DFT results

At the r²SCAN+rVV10 level, Ba<sub>2</sub>ZnSe<sub>3</sub> in Pnma shows a compression modulus of 42 GPa.

At the r²SCAN level, PrPtGa<sub>2</sub> in Cmcm shows a density of 9.87 g cm⁻³, a decomposition energy (negative if stable) of 45 meV atom⁻¹ and a DOS(E<sub>F</sub>) of 0.38 per eV per atom.